Simulation summary

ZrTaP [Pnma]; r2SCAN; Fermi-level density of states g(E_F) in the presence of SOC: 0.42 per eV per atom; cohesive energy per atom with spin-orbit coupling (SOC): 6.63 eV per atom
TaNb5C6 [C2/m, No. 12]; r2SCAN; hyperbolic bandwidth: 0.00 eV; absorptive part ε_2 of the interband dielectric function averaged from 800 to 2500 nm: 17
Y2RhGa [P2_1/m, No. 11]; r2SCAN; hyperbolic bandwidth: 0.00 eV; absorptive part ε_2 of the interband dielectric function averaged from 800 to 2500 nm: 37
silver antimony selenide (AgSbSe2) [C2/c, No. 15]; r2SCAN+rVV10; 4d orbital population per Ag atom (occupied states): 9.8; band center ε_4d − E_VBM of occupied Ag states: -3.87 eV; 5s orbital population per Sb atom (occupied states): 1.9; band center ε_5s − E_VBM of occupied Sb states: -8.74 eV; 5p orbital population per Sb atom (occupied states): 2.5; 4p orbital population per Se atom (occupied states): 4.6
C24H26N4S2 [P-1, No. 2]; r2SCAN+rVV10; electron mass 7° off the a-axis: 1.6 mₑ; electron effective mass at 4° from the b axis: 18 mₑ
CaLaMg14 [P-6m2, No. 187]; r2SCAN; interband part of Im ε(ω) at a photon energy of 3 eV: 4.0; interband part of Im ε(ω) at a photon energy of 5 eV: 1.8
Ba2ZrW2N6 [R-3m]; r2SCAN; average volume per atom: 18 Å³ per atom
magnesium sulfide (MgS) [Pm-3n, No. 223]; r2SCAN+rVV10; DOS effective mass m_d* of the conduction band: 0.36 mₑ; conduction-band effective DOS at 300 K: 5.5e+18 cm⁻³; energy difference between the first and second conduction bands: 1.31 eV; m_h*: 0.79 mₑ; hole DOS effective mass: 10 mₑ; effective density of states for holes at T = 300 K: 8.5e+20 cm⁻³
MgMnIn2Br6 [P-1, No. 2]; r2SCAN+U+rVV10 shifted to the HSE06 gap; index of refraction at 589 nm along a principal axis tilted 19° from b: 2.21; RI at 589 nm (vibration direction 14° from a): 2.21; index of refraction at 589 nm for light polarized 51° from the c-axis: 2.22
La2CrN3 [Immm, No. 71]; r2SCAN; lanthanum electric field gradient (V_zz): 3.31 ×10²¹ V/m²; EFG asymmetry (La): 0.53; magnitude of the La quadrupole coupling constant: 16.5 MHz; highest-frequency La NQR line: 3.43 MHz; chromium electric field gradient (V_zz): 10.1 ×10²¹ V/m²; EFG asymmetry (Cr): 0.49
scheelite-type sodium bismuth tungstate [I-4, No. 82]; r2SCAN; compression modulus: 80 GPa
FePTe [P2_1/c, No. 14]; HSE06; theoretical band-gap energy: 1.7 eV
VP5O15 [P2_1/m, No. 11]; r2SCAN+rVV10; DOS(E_F): 0.29 per eV per atom
ScCo3Ge2 [C2/m, No. 12]; r2SCAN; DOS(E_F): 0.42 per eV per atom
RbBaUS4 [I4mm, No. 107]; r2SCAN+rVV10; average volume per atom: 31 Å³ per atom
SnBiSb [P3m1, No. 156]; r2SCAN+rVV10; interband part of Im ε(ω) at a photon energy of 0.5 eV: 135; interband part of Im ε(ω) at a photon energy of 0.75 eV: 65; interband part of Im ε(ω) at a photon energy of 1 eV: 61; interband part of Im ε(ω) at a photon energy of 1.25 eV: 32; interband part of Im ε(ω) at a photon energy of 1.5 eV: 18; interband part of Im ε(ω) at a photon energy of 2 eV: 7.1
Sr2Pd4CuSi3 [P-4m2, No. 115]; r2SCAN; strontium electric field gradient (V_zz): -1.37 ×10²¹ V/m²; EFG asymmetry (Sr): 0.44; magnitude of the Sr quadrupole coupling constant: 10.1 MHz; highest-frequency Sr NQR line: 1.66 MHz; copper electric field gradient (V_zz): 2.30 ×10²¹ V/m²; EFG asymmetry (Cu): 0.00
NaScSiO4 [Pnma, No. 62]; r2SCAN + spin-orbit coupling; spin-splitting energy ΔE (VB): 0.00 meV; VB spin-splitting coefficient α: 0.00 eV Å; spin-splitting energy ΔE (CB): 0.00 meV; conduction-band spin-splitting constant α: 0.00 eV Å
C16H13ClFN3O2S [P-1, No. 2]; r2SCAN+rVV10; 2p orbital population per C atom (occupied states): 2.7; band center ε_2p − E_VBM of occupied C states: -5.27 eV; 1s orbital population per H atom (occupied states): 0.7; band center ε_1s − E_VBM of occupied H states: -5.97 eV; 2p orbital population per O atom (occupied states): 4.8; band center ε_2p − E_VBM of occupied O states: -4.39 eV
HfNbN [P4/nmm]; r2SCAN; compression modulus: 220 GPa
MnC4H4O4·4H2O [P-1, No. 2]; r2SCAN+U+rVV10; effective density of states for holes at T = 300 K: 3.4e+20 cm⁻³; energy offset ΔE to the next same-spin valence band: 0.17 eV; energy offset to the valence-band maximum of the other spin channel: 1.36 eV
Cs6Mn3Cl14 [P3, No. 143]; r2SCAN+U+rVV10; avg. Bader vol. (Cs): 38.2 Å^3; avg. Bader vol. (Mn): 12.0 Å^3; avg. Bader vol. (Cl): 34.7 Å^3
Sc4Mg5 [I4/mmm]; r2SCAN; DOS(E_F): 0.62 per eV per atom
Y3MnO6 [Cmc2_1, No. 36]; r2SCAN+U; compression modulus: 149 GPa
Ti4Pd4Zn [I4/mmm, No. 139]; r2SCAN; nearest-neighbour Ti–Pd distance: 2.75 Å; nearest-neighbour Pd–Zn distance: 2.77 Å
Ba2AuTe3 [Cmcm, No. 63]; r2SCAN+rVV10; Fermi-level density of states g(E_F) in the presence of SOC: 0.42 per eV per atom
Li2BaI4 [I-42d]; r2SCAN+rVV10; theoretical E_g^dir (with SOC): 4.20 eV
K3InSb2 [Ibam, No. 72]; r2SCAN+rVV10 shifted to the HSE06 gap; long-wavelength refractive index: 2.76; electronic dielectric constant: 7.60; index of refraction at 589 nm: 3.19; birefringence in the long-wavelength limit: 0.169; refractive-index anisotropy at 589 nm: 0.530; direct absorption onset at α = 1 μm⁻¹: 1.51 eV
NiScTeO6 [P4_2nm, No. 102]; r2SCAN+U; pressure coefficient of the band gap dE_g/dP: 32.6 meV/GPa; theoretical band-gap deformation potential dE_g/d ln V: -5.25 eV; theoretical derivative of the smallest direct gap with respect to ln V: -4.85 eV; d ln M/d ln V: 2.85; inverse volume compressibility: 161 GPa
Ag2Au8Al [C2/m, No. 12]; r2SCAN; interband part of Im ε(ω) at a photon energy of 3 eV: 7.8; interband part of Im ε(ω) at a photon energy of 5 eV: 4.3
PbCrIO6 [P312, No. 149]; r2SCAN; magnitude of the O quadrupole coupling constant: 8.18 MHz; highest-frequency O NQR line: 2.35 MHz
EuAl2Se2S2 [Cccm, No. 66]; r2SCAN+rVV10; average volume per atom: 24 Å³ per atom